{"compound": "WMoVCrC2", "space_group": "P4mm, tetragonal", "system": "in the NbMoVCrC2 lattice", "method": "HSEsol", "N(E) within ~0.2 eV of EF [states/eV per atom]": 0.378}
{"compound": "NbSi", "space_group": "P2_13, cubic", "method": "rSCAN", "N(E) within ~0.2 eV of EF [states/eV per atom]": 0.429}
{"compound": "YIn3", "space_group": "P63/mmc", "method": "r2SCAN+SOC", "remark": "doubtful", "N(E) within ~0.2 eV of EF [states/eV per atom]": 0.402}
{"compound": "WC-type hafnium monosulfide", "system": "+2.4% equibiaxial strain in (11-20), other strain components zero", "method": "mBEEF", "N(E) within ~0.2 eV of EF [states/eV per atom]": 0.064, "energy difference ΔE with respect to the unstrained lattice [meV/atom]": 21.30, "mean in-plane stress (negative in compression) [GPa]": 8.325}
{"compound": "YMnPb", "space_group": "P6_3/mmc, hexagonal", "system": "in the ScMnPb lattice", "method": "HSE", "N(E) within ~0.2 eV of EF [states/eV per atom]": 0.561, "spin polarisation of the electronic states near the Fermi level [%]": -40.52, "maximum local spin moment [μ_B]": 4.467}
{"compound": "HfReSi", "space_group": "P-62m, hexagonal", "method": "GGA-PBEsol", "N(E) within ~0.2 eV of EF [states/eV per atom]": 0.261}
{"compound": "NbAg4", "space_group": "I4/m, tetragonal", "system": "in the NbPd4 lattice", "method": "GGA-PBEsol", "N(E) within ~0.2 eV of EF [states/eV per atom]": 0.978}
{"compound": "Ti2TaSi3", "space_group": "P2/m", "method": "r²SCAN", "N(E) within ~0.2 eV of EF [states/eV per atom]": 0.614, "direction-averaged Drude plasma frequency [eV]": 6.085, "direction-averaged ρλ [10⁻¹⁶ Ω m²]": 8.188}
{"compound": "BaY3Pd", "space_group": "Pm-3m, cubic", "method": "HSE", "remark": "doubtful", "N(E) within ~0.2 eV of EF [states/eV per atom]": 0.990}
{"compound": "InSn", "space_group": "C2/m, monoclinic", "method": "WC", "N(E) within ~0.2 eV of EF [states/eV per atom]": 0.457, "average Fermi velocity [10⁵ m/s]": 13.12}
{"compound": "TlErTe2", "space_group": "R-3m", "method": "GGA-PBEsol", "remark": "not the ground state; doubtful", "N(E) within ~0.2 eV of EF [states/eV per atom]": 1.841}
{"compound": "ZrVAu", "space_group": "P4/nmm", "system": "at 2.5 GPa", "method": "GGA-PBEsol", "N(E) within ~0.2 eV of EF [states/eV per atom]": 1.032}
{"compound": "LaCoIrGe2", "space_group": "I-4m2", "method": "HSE", "N(E) within ~0.2 eV of EF [states/eV per atom]": 0.257, "VRH shear modulus G [GPa]": 89.74, "Hill-averaged Young's modulus [GPa]": 220.3, "C11 [GPa]": 258.6, "C12 [GPa]": 78.73, "C13 [GPa]": 88.42}
{"compound": "LaRhGa", "space_group": "C2/m", "method": "GGA-PBEsol", "N(E) within ~0.2 eV of EF [states/eV per atom]": 0.634, "direction-averaged Drude plasma frequency [eV]": 4.042, "direction-averaged ρλ [10⁻¹⁶ Ω m²]": 14.24}
{"compound": "NbTiSi4", "space_group": "C2/m, monoclinic", "method": "HISS", "N(E) within ~0.2 eV of EF [states/eV per atom]": 0.293, "VRH shear modulus G [GPa]": 126.3, "Hill-averaged Young's modulus [GPa]": 306.9, "νH": 0.215, "longitudinal sound velocity vl (polycrystalline) [km s⁻¹]": 8.338, "S-wave velocity of the polycrystalline material [km s⁻¹]": 5.023}
{"compound": "BaRh3Al2", "space_group": "P6/mmm, hexagonal", "method": "r2SCAN+SOC", "N(E) within ~0.2 eV of EF [states/eV per atom]": 0.363}
{"compound": "ordered ZrS0.5SeTe0.5", "space_group": "Pm, monoclinic", "system": "uniaxial strain ∥ [001]: +2.4%", "method": "BEEF-vdW", "N(E) within ~0.2 eV of EF [states/eV per atom]": 0.110, "energy difference ΔE with respect to the unstrained lattice [meV/atom]": 4.167, "axial stress under uniaxial loading (tensile positive) [GPa]": 1.964}
{"compound": "MgZrCu4", "space_group": "F-43m", "method": "DFT-LDA", "N(E) within ~0.2 eV of EF [states/eV per atom]": 0.449}
{"compound": "Cu7Si", "space_group": "Fm-3m, cubic", "system": "uniaxial strain ∥ [110]: -1%", "method": "GGA-PBEsol", "N(E) within ~0.2 eV of EF [states/eV per atom]": 0.276, "energy difference ΔE with respect to the unstrained lattice [meV/atom]": 0.693, "axial stress under uniaxial loading (tensile positive) [GPa]": -1.953}
{"compound": "Zr3Mo", "space_group": "Immm, orthorhombic", "method": "HSE", "N(E) within ~0.2 eV of EF [states/eV per atom]": 0.718, "average Fermi velocity [10⁵ m/s]": 4.506}
{"compound": "BaIrNiAu", "space_group": "R3m, rhombohedral", "system": "in the BaIrNiCu lattice", "method": "GGA-PBEsol", "N(E) within ~0.2 eV of EF [states/eV per atom]": 0.640, "average Fermi velocity [10⁵ m/s]": 3.026, "direction-averaged Drude plasma frequency [eV]": 3.088, "in-plane Drude plasma frequency [eV]": 3.471, "c-axis unscreened plasma energy [eV]": 2.124, "direction-averaged ρλ [10⁻¹⁶ Ω m²]": 22.59}
{"compound": "TaPt2", "space_group": "Cmcm, orthorhombic", "system": "uniaxial strain ∥ [100]: -1.5%", "method": "GGA-PBEsol", "N(E) within ~0.2 eV of EF [states/eV per atom]": 0.427, "energy difference ΔE with respect to the unstrained lattice [meV/atom]": 4.463, "axial stress under uniaxial loading (tensile positive) [GPa]": -6.376}
{"compound": "MoZrTa2Si2", "space_group": "Fmm2, orthorhombic", "method": "r2SCAN+SOC", "N(E) within ~0.2 eV of EF [states/eV per atom]": 0.567}
{"compound": "full-Heusler LiRh2Si", "method": "SCAN", "N(E) within ~0.2 eV of EF [states/eV per atom]": 0.218, "average Fermi velocity [10⁵ m/s]": 9.908}